Simulation summary

When a surface F atom (bonded to 2 Al; 0.3 Å below the adsorbate-free surface's top heavy atom; one of 2 alike) beside reacted CF2 (split into C (on Al and N) and 2 × F (on Al)) on AlN(0001) with 3/4 ML of F (1 ML = one per top-layer Al atom) (at a coverage of 1.00/nm²) is calculated with r2SCAN+rVV10 (remark: the slab has an unscreened polarization field; other products may be lower), the minimum bond distance r_min(F–Al) is 1.76 Å and the F-Al bond length (max) is 1.94 Å.